First-principles data

Cu₂MnSnTe₄ (I4̄2m, tetragonal) by r²SCAN+rVV10 -> rms vibrational amplitude of copper in the c direction at 298 K 0.145 angstrom, r.m.s. amplitude of thermal vibration of Cu transverse to the c-axis at T = 298 K 0.137 angstrom, rms vibrational amplitude of manganese in the c direction at 298 K 0.129 angstrom, r.m.s. amplitude of thermal vibration of Mn transverse to the c-axis at T = 298 K 0.129 angstrom, rms vibrational amplitude of tin in the c direction at 298 K 0.109 angstrom, r.m.s. amplitude of thermal vibration of Sn transverse to the c-axis at T = 298 K 0.116 angstrom
SrCaCo(PO₄)₂ (P1̄, triclinic) by r²SCAN+U -> Co rms displacement from equilibrium along a, ⟨u_a²⟩^(1/2), at 298 K 0.091 angstrom, √⟨u_b²⟩ of Co at 298 K 0.085 angstrom, rms vibrational amplitude of cobalt in the c direction at 298 K 0.085 angstrom, P rms displacement from equilibrium along a, ⟨u_a²⟩^(1/2), at 298 K 0.076 angstrom, √⟨u_b²⟩ of P at 298 K 0.073 angstrom, rms vibrational amplitude of phosphorus in the c direction at 298 K 0.077 angstrom
MgNi₂P (Pnma, orthorhombic) by r2SCAN meta-GGA -> P rms displacement from equilibrium along a, ⟨u_a²⟩^(1/2), at 298 K 0.067 angstrom, √⟨u_b²⟩ of P at 298 K 0.067 angstrom, rms vibrational amplitude of phosphorus in the c direction at 298 K 0.071 angstrom
CuHg₂AlS₄ (I4̄, tetragonal) by r2SCAN meta-GGA -> rms vibrational amplitude of sulfur in the c direction at 298 K 0.109 angstrom, r.m.s. amplitude of thermal vibration of S transverse to the c-axis at T = 298 K 0.107 angstrom